| crystal | system | functional | remark | result |
|---|---|---|---|---|
| dissociation of [Pd(OH)₃(H₂O)₃]⁺ into [Pd(OH)₄(H₂O)₂] and H⁺ in aqueous solution | - | ωB97M-V/C-PCM//B3LYP-D4 with no outer waters and a literature proton hydration energy | the same calculation in ωB97M-V/SMD missed its lab check | pKa (25 °C) -0.4 |
| thermal ALD of RuAl on Al-terminated RuAl(100) from RuH2(PF3)4, then Al(CH3)2Cl, then H2 | doses: 10 Pa for 2 s then 100 Pa for 10 s then 100 Pa for 10 s, with 5 s purges | a mean-field microkinetic model on optB88-vdW//rev-vdW-DF2 (worse than guessing on published processes) | this model missed its lab check; growth from the precursor alone may be false; no growth of RuAl, with solid RuP2 favoured; that may be false, as this functional puts deposition too far uphill; not yet steady | net growth per cycle (GPC) of Al at 200 °C 0.022 atoms/nm²; net growth per cycle (GPC) of Ru at 200 °C 0.018 atoms/nm² |
| amorphous SiO₂ with 4.1 Si-CH₃ groups/nm² | O atom (in O4Ru; bonded to Ru, and to Si of the surface) of reacted RuO4 (turned into CH3O4Ru (with CH3 from the slab, on Si)), coverage 0.69 per nm² | HSE06 ΔSCF on r2SCAN+rVV10 geometries | its lab check passed, but had no case like this; one small patch, and a learned potential made the glass; other products may be lower | O 1s binding energy (referenced to the vacuum level of the adsorbate-free surface, calibrated to one measured line) 537.01 eV; XPS chemical shift of O 1s from the substrate component -0.27 eV |
| gas-phase dissociation HfEt(NMe2)3 → Hf(NMe2)3 + C2H5 | - | PBE0-D3(BJ)//ωB97X-D3(BJ) | not checked against measurements | bond dissociation energy D_0 3.09 eV |